Computed values

We ran r2SCAN+rVV10 on Br6CuTlZn2 (space group C2/c, No. 15) and found that its energy above the hull (EAH) is 65 meV atom⁻¹, its crystal binding energy relative to isolated atoms is 2.68 eV per atom, its crystal density is 4.73 g/cm3 and its formation enthalpy with spin-orbit coupling is -0.790 eV per atom.
We ran HSE06 on PaS8Ti4 (space group R-3m, No. 166) and found that its magnitude of the largest Ti magnetic moment within atomic spheres is 0.90 μB.
When Ag14InSb (space group Amm2, No. 38) is calculated with r2SCAN, the Drude plasma frequency is 5.32 eV, the root-mean-square Fermi velocity is 9.07 ×10⁵ m/s, the resistivity–mean free path product (ρλ) is 16.8 ×10⁻¹⁶ Ω m², the lowest Drude plasma frequency is 4.97 eV, the maximum Drude plasma frequency is 5.64 eV and the ρλ product along the best axis is 15.5 ×10⁻¹⁶ Ω m².
When HfMnRu2 (space group Fm-3m) is calculated with r2SCAN, the ratio of absorption cross-section to particle volume for a small sphere suspended in water at wavelengths of 400 to 700 nm is 12 μm²/μm³ and the ratio of absorption cross-section to particle volume for a small sphere suspended in water at wavelengths of 700 to 1350 nm is 4.6 μm²/μm³.
When C7H4FeN2O6 (space group Pna21) is calculated with r2SCAN+rVV10, the n(N 2p) per atom summed over filled states is 3.3, the barycentre of the filled part of the N 2p band referenced to the valence band edge E_v is -5.77 eV, the n(H 1s) per atom summed over filled states is 0.5 and the barycentre of the filled part of the H 1s band referenced to the valence band edge E_v is -7.43 eV.
We ran r2SCAN on Ca4GaSb (space group P4/mmm, No. 123) and found that its shear modulus is 22.0 GPa, its E is 53.9 GPa, its Poisson ratio is 0.22, its crystal density is 2.89 g/cm3, its incompressibility K is 32.5 GPa and its A_U is 0.26.
When Sc2Zn (space group Pnma, No. 62) is calculated with r2SCAN, the V/N is 20.4 Å3/atom.
When FeLi2O6Te (space group P1, No. 1) is calculated with HSE06, the calculated smallest direct gap is 1.57 eV and the calculated E_gap with SO coupling is 1.46 eV.
When BiCa8Pt2 (space group C2/m, No. 12) is calculated with r2SCAN, the unscreened Drude plasma energy is 2.16 eV, the smallest principal Drude plasma energy ħω_p is 1.91 eV, the lowest plasmon energy is 10.20 eV, the quasi-static Q_LSPR (−ε_1/ε_2) at 633 nm is 0.45, the fraction of incident sunlight absorbed by an opaque specimen is 47 % and the luminous transmittance T_lum for a 10 nm thin film is 45 %.
We ran r2SCAN on Au3Ca2Zn (space group Pmm2, No. 25) and found that its distance between the nearest gold and zinc atoms is 2.54 angstrom, its shortest Au–Au distance is 2.75 angstrom and its distance between the nearest calcium and gold atoms is 3.11 angstrom.
When C13H14ClNO2S2 (space group P21) is calculated with r2SCAN+rVV10, the energy above the hull (EAH) is 218 meV atom⁻¹, the crystal binding energy relative to isolated atoms is 4.74 eV per atom and the crystal density is 1.47 g/cm3.
When CoIrTi2 (space group Fm-3m, No. 225) is calculated with r2SCAN, the magnitude of m_s(Co) with SOC is 1.63 μB and the total spin magnetization with SOC is 1.69 μB per formula unit.
We ran r2SCAN+rVV10 on Ag2Cl8Ir (space group C2/m, No. 12) and found that its magnetization is 0.041 T.
When K3TiCl7 (space group Cm) is calculated with r2SCAN+rVV10, the V/N is 28.4 Å3/atom.
When GaZnZr6 (space group Pm-3, No. 200) is calculated with r2SCAN, the mean Bader basin volume V_Bader of Zr is 19.5 Å³, the mean Bader basin volume V_Bader of Zn is 23.4 Å³ and the mean Bader basin volume V_Bader of Ga is 25.3 Å³.
We ran r2SCAN on CoIr4La2P3 (space group P-4m2, No. 115) and found that its Co quadrupolar coupling constant C_Q (absolute value) is 59.5 MHz and its highest zero-field quadrupole resonance frequency of the Co nuclei is 12.7 MHz.